A loss peak (mostly the O-H stretch of weakly hydrogen-bonded OH bonded to Si) in the infrared difference spectrum (after less before, reacting groups only, field normal to the surface, 20 cm-1 line width) of the step Zr-O-H* + HfCl4 → Zr-O-HfCl3* + HCl (earlier: ZrCl4 binds at O-H and loses Cl as HCl, then H2O replaces the grafted group's Cl with OH, releasing HCl (three times)) on hydroxylated α-cristobalite SiO₂(101) (single silanols, 4.9 OH/nm²) (1.6 nm² supercell) was studied in r2SCAN+rVV10 (remark: not checked against measurements; the product may have lower forms), where its IR intensity loss per cell (equivalent single line of the same peak height) equals 3.8 km/mol. Within optB88-vdW//rev-vdW-DF2, Ir(CH₂CHCH₂)₃_ads on iridium (100) (remark: the same calculation in rev-vdW-DF2 missed its lab check on binding energies) is found to have a G_ads (harmonic), 10 Pa, 200 °C of -0.44 eV, a G_ads (harmonic), 10 Pa, 300 °C of -0.16 eV and a G_ads (harmonic), 10 Pa, 400 °C of 0.13 eV. Within rev-vdW-DF2//r2SCAN+rVV10, tetragonal SrTiO₃(001), SrO-ended, hydroxylated and restructured, bearing OH bridged between two Sr as well as lattice OH, with 3.3 OH nm⁻² replaced by Br (surface unit cell of 1.21 nm²) is found to have a change in vacuum level on surface modification, aligned to the potential in the slab interior of 2.75 eV. Within LAK on r2SCAN geometries, an O atom (neighbours Ga at 1.85 Å (which has 4 O), Zn at 1.86 Å (3 O), Zn at 1.92 Å (4 O); 3.38 Å from the defect) at an O vacancy holding one H (charge +1; as H on metal; the missing O was bonded to 2 In and 1 Zn; nearest metals In at 2.1 Å, Zn at 2.5 Å, Zn at 2.6 Å, In at 2.7 Å and Zn at 3.2 Å) in amorphous In-Ga-Zn oxide (In:Ga:Zn = 2:1:2) (remark: such values missed their lab check; a learned potential made the glass) is found to have an oxygen-17 quadrupolar coupling C_Q of 4.10 MHz and an asymmetry parameter η of the electric field gradient tensor of 0.37. Within rev-vdW-DF2, Ni(tmeda)Cl₂* + AlH₃* → Ni(tmeda)Cl* + AlH₃Cl* over Al-terminated NiAl(100) (tmeda: tetramethylethylenediamine) (remark: this method missed its lab check) is found to have an activation energy relative to the separately adsorbed reactants of 0.54 eV. Ti diffusing by the vacancy mechanism in IrAl in Pm3̄m, no. 221 (Ir-site substitutional–vacancy pair, vacancy also on the Ir site) was studied in optB86b-vdW on r2SCAN geometries (remark: not checked against measurements), where its binding energy of the solute–vacancy pair (positive values mean binding) equals 0.01 eV. An O atom (bonded to 1 In and 2 Ga at 1.83 to 2.15 Å) in amorphous indium gallium oxide with an atomic In:Ga ratio of 1:2 (melt-quench model no. 3, without defects) was studied in HSE06 on r2SCAN geometries (remark: such values missed their lab check; a learned potential made the glass), where its oxygen-17 quadrupolar coupling C_Q equals 6.17 MHz. Ge at the Si position adjacent to Hf at the Si position in beta-Si₃N₄ (charge -1, spin 1/2, about C1 symmetry, nucleus: Si with 4 N at 1.65 to 1.74 Å, 3.09 Å from the atom with the most spin) was studied in PBEsol on HSE06 geometries (remark: this charge is never the stable one; the isotropic part lacks core polarization), where its isotropic ²⁹Si hyperfine parameter A_iso equals -57.9 MHz and its silicon-29 dipolar hyperfine coupling constant (A∥ − A_iso)/2 equals -2.88 MHz. Within r2SCAN on r2SCAN+rVV10 geometries, intact adsorbed Hf(NMe2)4 on AlN(10-10), with one F on each top Al and one H on each top N (coverage 1.08 per nm²) is found to have a vacuum level with the adsorbate relative to that of the adsorbate-free surface of -1.31 eV. Within PBEsol on HSE06 geometries, an N dangling bond (backed by two Si) with O in place of the N (charge 0; 0.1 Å into the amorphous SiO2 from the interface; nearest its centre are O at 0.0 Å, Si at 1.6 Å and Si at 1.6 Å) in a stack of nitrided SiO₂/Si(110) (remark: atoms' shifts narrowly missed their lab check; one small model of the interface) is found to have a defect-induced Si 2p XPS binding energy shift in the initial-state approximation for the one atom of the higher-valued of 2 types located 3.8 Å from the center of the defect of 0.02 eV and a defect-induced Si 2p core-level binding-energy shift without final-state effects, for an individual atom 3.9 Å from the defect centre of 0.00 eV. Within DFT-r2SCAN, an O atom (bonded to 3 In; 3.97 Å from the defect) at interstitial H (charge +1; as a hydroxyl; nearest metals Zn at 2.4 Å, In at 2.6 Å, In at 2.7 Å, In at 3.0 Å and In at 3.1 Å) in amorphous indium zinc oxide with an atomic In:Zn ratio of 5:1 (remark: such values missed their lab check; a learned potential made the glass) is found to have an oxygen-17 quadrupolar coupling C_Q of -5.02 MHz and an asymmetry parameter η of the electric field gradient tensor of 0.82. Within binary-encounter-Bethe (BEB) theory on G0W0 levels//ωB97X-D3(BJ), gaseous SiCl2(SH) (name: dichloro(sulfanyl)silicon) (remark: not checked against measurements) is found to have a total ionisation cross section σ_ion for 10 eV electrons of 0.131 Å², a total ionisation cross section σ_ion for 12 eV electrons of 0.554 Å², a total ionisation cross section σ_ion for 15 eV electrons of 2.37 Å², a total ionisation cross section σ_ion for 20 eV electrons of 5.94 Å², a total ionisation cross section σ_ion for 30 eV electrons of 10.5 Å² and a total ionisation cross section σ_ion for 50 eV electrons of 13.7 Å². Within r2SCAN+rVV10//rev-vdW-DF2, the reaction Al(N(CH3)2)2* + RuF5* → Al(N(CH3)2)2F* + RuF4* on Al/Ru-terminated RuAl(110) (remark: the same calculation in rev-vdW-DF2 missed its lab check; a lower path, on which other bonds change too, may exist; the slab's lower magnetic state isn't used) is found to have an activation energy relative to the separately adsorbed reactants of 0.59 eV. Within HISS, Zn on Al's site near the interface of amorphous Al2O3 on amorphous InGa3Zn2O8 (2.0 Å into the amorphous Al2O3 from interface 2, at a site bonded to 4 O) (remark: one site in one model; a metastable level in HSE06; involves a charge at which the stack's own anions bond to each other; not converged with the cell's size; the same calculation in HSE06 missed its lab check) is found to have a (+1/0) charge transition level above the a-InGa₃Zn₂O₈ VBM of 2.25 eV. Within DFT-HSE06, Cl at the O position adjacent to Ge at the Al position in alpha-Al₂O₃ in R3̄c, no. 167 (charge +1, spin 1/2, about C1 symmetry, nucleus: Al with 5 O at 1.77 to 2.02 Å and 1 Cl at 2.12 Å, 4.07 Å from the atom with the most spin) (remark: this charge is never the stable one) is found to have an e²qQ/h of ²⁷Al of -5.34 MHz, a η_Q of 0.87, an atomic spin population (Voronoi partitioning) of 0.004 electrons, a l = 0 projected spin population in the atom's PAW sphere of 0.001 electrons, a p-orbital spin population in the atom's PAW sphere of 0.001 electrons and an atomic d spin population ρ_d (PAW sphere) of 0.001 electrons. A Ga atom (with a share of the trapped electrons; neighbours O at 1.88, 1.89 and 1.92 Å; nearest metal Ga at 2.60 Å; 1.68 Å from the defect) at an O vacancy with one H 3.7 Å away (charge -1; as H on metal; the missing O was bonded to 1 In, 1 Ga and 2 Zn; the metals nearest to the vacant site are Ga at 1.2 Å, Ga at 1.7 Å, Ga at 2.8 Å, Zn at 3.0 Å and In at 3.3 Å) in amorphous InGaZnO₄ cooled from the melt at 3 K/ps was studied in DFT-r2SCAN (remark: a learned potential made the glass; it may ionize in a larger cell; metals trap two of the electrons, and in HSE06 such forms are almost never as stable as charge +1), where its increase in s-electron count within the atomic sphere relative to the same atom without the defect equals 0.11.